Simulation summary

[one-shot HSE06 on r²SCAN+rVV10 orbitals and geometries] freestanding (10-10)-oriented film of wurtzite AlN (P63mc, 6 cation layers thick), p(3×2), clean surfaces, 1 Lu on Al sites per 92 Å², dopants in the top cation layer (remark: the same calculation in r2SCAN+rVV10 missed its lab check): segregation energy from the film's middle (negative if favorable) = -1.654 eV per Lu